Calculated properties

| Crystal | Symmetry | Theory | Cell volume per atom [Å³ per atom] |
|---|---|---|---|
| LuAu2 | I4/mmm | PET-OMat-S (machine-learned potential) | 20.1 |